First-principles data

r²SCAN gives Cu2AlSe2S in Cc a Cu 3d orbital occupancy per atom of 9.6, an occupied Cu 3d band centre relative to E_F of -2.11 eV, an Al 3p orbital occupancy per atom of 1.7, a Se 4p orbital occupancy per atom of 4.7, an occupied Se 4p band centre relative to E_F of -3.36 eV and a S 3p orbital occupancy per atom of 4.9.